DFT results

Crystal & Space group & System & Method & Remark & Result \\
\hline
dipotassium disulfide (KS) & P6$_{3}$/mmc & NiAs-type starting geometry & HSE & - & theoretical band gap 0.0 eV \\
SiGe$_{5}$ & P2$_{1}$/m & - & GFN1-xTB (tight binding) & - & shear modulus (Hill average) 35.27 GPa; Young's modulus (Hill average) 90.69 GPa; Poisson's ratio (Hill average) 0.286; Vickers hardness (empirical estimate) 5.326 GPa; longitudinal speed of sound in a polycrystal 5.098 km/s; transverse speed of sound in a polycrystal 2.793 km/s \\
Sc4AgNi2Zn & R-3m & - & BEEF-vdW & - & density of states within about 0.2 eV of the Fermi level 0.791 states/eV per atom \\
MgSc$_{2}$Fe intermetallic & P4/mmm & +2% (001) biaxial strain, out-of-plane dimension fixed & revTPSS & doubtful & mean Fermi velocity 3.242 10⁵ m/s \\
lead tetroxide (Pb$_{3}$O$_{4}$) & Pbam & +1% (001) biaxial strain & r2SCAN+rVV10 & - & mean electron mass 0.53 electron masses \\
Ge$_{3}$Si & P2$_{1}$/m & +1% (001) biaxial strain & DFT-LDA & without LO-TO splitting & top optical phonon 467 cm⁻¹ \\
Ba5Sb2OSe & P4/mmm & - & SevenNet-0 (machine-learned potential) & without LO-TO splitting & top optical phonon 241 cm⁻¹ \\
GdNiPb$_{2}$ intermetallic & P4/nmm & in the GdNiSb$_{2}$ lattice & GGA-PBEsol & - & density of states within about 0.2 eV of the Fermi level 0.680 states/eV per atom; spin polarisation near the Fermi level -17.75 %; largest spin moment on one atom 6.808 μB \\
scandium manganese boride (ScMn$_{2}$B$_{6}$) & Immm & - & BLYP & doubtful: it includes the strain energy of another functional's geometry & energy of formation -0.5 eV per atom \\
Y$_{4}$GeBiSe$_{2}$ & Imma & ordering with Imma symmetry, 62% of pairs unlike & PET-OMAD-S (machine-learned potential) & - & shear modulus (Hill average) 38.53 GPa; Young's modulus (Hill average) 97.48 GPa; highest zone-centre vibration of the computed cell 218.5 cm⁻¹; energy relative to the P2/m order 19.18 meV/atom; Poisson's ratio (Hill average) 0.265; longitudinal speed of sound in a polycrystal 4.316 km/s \\
Sr2Ca4SeTe5 & C2/m & +2% uniaxial strain along [010], other dimensions held & HSE12s & - & theoretical smallest direct gap 2.952 eV \\
Bi$_{2}$OS$_{2}$ & P4/nmm & - & r²SCAN & - & hole mass (harmonic mean over directions) 0.178 m_e \\